DFT results

| Crystal | Space group | Theory | C44 [GPa] | C55 [GPa] | C66 [GPa] | C14 [GPa] | C15 [GPa] | C16 [GPa] |
|---|---|---|---|---|---|---|---|---|
| Mg4FeO5 | P-1 | r2SCAN+U | 117 | 118 | 104 | -9.6 | -5.0 | -12.0 |